DFT results

crystal, space group, case, method, remark, calculated electronic band gap [eV], experiment
orthorhombic CoVO4, "Cmmm, orthorhombic", biaxially strained by +2% in the (100) plane, LDA, -, 0.00, -
monoclinic HfZr2S3Se3, "Cm, monoclinic", -, HSE06+D3(BJ), -, 1.34, -
rhombohedral Pt2Cu3, "R-3m, rhombohedral", -, rVV10, -, 0.00, -
corundum-type V2O3, -, +3% uniaxial deformation along [11-20], TM, -, 0.00, "unstrained V2O3 (phase not stated): band gap 0.6 eV (approximate, insulating phase below about 150 K)"
In2TeS, Ima2, "+2.4% biaxial strain in the (001) plane, other dimensions held", HSE06, -, 0.61, -
rhombohedral ZnI2, "R-3m, rhombohedral", -, HSE06+D3(BJ), -, 2.75, ZnI2 (I41/acd): band gap 4.75 eV
In2AlP2As, Cm, on the lattice of In2GaP2As, GW (G0W0 from r2SCAN), -, 1.78, -
beta-Cr2N, -, -, WC, -, 0.00, "band gap 0 eV (metallic, no gap)"
orthorhombic WMoO4, "Amm2, orthorhombic", -, HSE06, -, 1.35, -
triclinic C24H15F6O8PS8, "P-1, triclinic", -, ωB97X, doubtful, 3.32, -
2H-BaNiO3, "P63/mmc, hexagonal", -, DD-r2SCANH, -, 3.73, -
orthorhombic MgHg3S2Se2, "Fmm2, orthorhombic", -, M08-HX, -, 3.22, -
monoclinic TiSnPt2S8, "C2/m, monoclinic", -, HSEsol, -, 1.13, -
CrMn2Co, Fm-3m, +0.8% biaxial strain in the (110) plane, GGA-PBEsol, doubtful, 0.00, -
Hf3WCo2Ge3, Amm2, on the lattice of Ti3WCo2Ge3, r²SCAN, -, 0.00, -
orthorhombic In5N2Sb3, "Imm2, orthorhombic", -1.6% uniaxial deformation along [010], MS1, -, 0.00, -
monoclinic C10H6Tl2F4N4, "C2/m, monoclinic", under an applied pressure of 3 GPa, DD-r2SCANH, -, 3.81, -
CrZrN2, C2/m, spins parallel, HSE06, -, 0.00, -
hexagonal Ni2Ge, "P63/mmc, hexagonal", -, v2-sregTM, -, 0.00, -
cubic NiZnGe6N6, "Fm-3m, cubic", -, B3PW91, -, 1.27, -
triclinic NaAgI6, "P-1, triclinic", +1.5% biaxial (001) strain at constant perpendicular cell length, HSE06, -, 0.88, -
Zr5Au4Co, P4/mmm, on the lattice of Zr5Rh4Co, GGA-PBEsol, -, 0.00, -
BaSeP2O8, C2/m, "-4.5% biaxial strain in the (001) plane, other dimensions held", HSE06, -, 4.21, -
monoclinic Ag2CdSiS2Se2, "C2, monoclinic", biaxially strained by +0.8% in the (001) plane, HSE06, -, 1.75, -